Simulation summary

According to HSE06, Fe migration by the interstitial mechanism in rhombohedral LaAlO3 (space group R-3c) (path: the lowest for long-range travel along one line, charge +3) (remark: rough, as the host's stress is far from linear; a rival form or path lies close; the supercell may bias an open shell's anisotropy; not checked against measurements) has a lowest principal value of the saddle's elastic dipole less the ground state's orientation average (positive if it expands the crystal) of -5.7 eV, a middle principal value of the saddle's elastic dipole less the ground state's orientation average (positive if it expands the crystal) of -2.1 eV and a highest principal value of the saddle's elastic dipole less the ground state's orientation average (positive if it expands the crystal) of 28.4 eV.